Computed values

LaBi3In4O12 in Pm was studied in r2SCAN, where its mixing energy relative to BiInO3 and LaInO3 in the Pnma structure equals 2.297 meV atom⁻¹.